DFT results

crystal; system; functional; remark; ¹³⁹La isotropic hyperfine coupling constant [MHz]; anisotropic ¹³⁹La hyperfine coupling constant b (A∥ = a + 2b) [MHz]
A-lanthanum(III) oxide; (V_La + Ge_La) complex, charge -1, spin 1/2, about C1 symmetry, nucleus: La with 7 O at 2.33 to 2.73 Å, 2.59 Å from the atom with the most spin; PBEsol on HSE06 geometries; "this charge is never the stable one; the isotropic part lacks core polarization"; -15.7; 23.8